BaMg2Si2 (I4/mmm) by DFT (r2SCAN) → intraband plasma frequency Ωp 2.0 eV, RMS Fermi speed 0.49 ×10⁶ m/s, DOS at EF summed over both spin channels 0.15 per eV per atom, electron–phonon coupling constant λ 0.21, transport e-ph coupling strength (λtr) 0.24, λtr-weighted median phonon energy 18 meV
Ti4Ru5Zn (P4/mmm, #123) by DFT (r2SCAN) → intraband plasma frequency Ωp 4.7 eV, RMS Fermi speed 0.53 ×10⁶ m/s, ω_log 19 meV, Allen–Dynes root-mean-square phonon frequency ω2 22 meV, EPC constant λ × second moment of the phonon energy ⟨ω²⟩ 140 meV², phonon energy ħω where cumulative λ(ω) reaches λ/2 19 meV
LuAu4 (I4/m) by PBEsol + SOC → intraband plasma frequency Ωp 4.9 eV, RMS Fermi speed 0.78 ×10⁶ m/s, ω_log 9.1 meV, Allen–Dynes root-mean-square phonon frequency ω2 11 meV, EPC constant λ × second moment of the phonon energy ⟨ω²⟩ 25 meV², phonon energy ħω where cumulative λ(ω) reaches λ/2 9.2 meV
Pt3Te2 (R32, #155) by PBEsol + SOC → intraband plasma frequency Ωp 3.5 eV, RMS Fermi speed 0.54 ×10⁶ m/s, DOS at EF summed over both spin channels 0.33 per eV per atom, electron–phonon coupling constant λ 0.25, transport e-ph coupling strength (λtr) 0.25, λtr-weighted median phonon energy 11 meV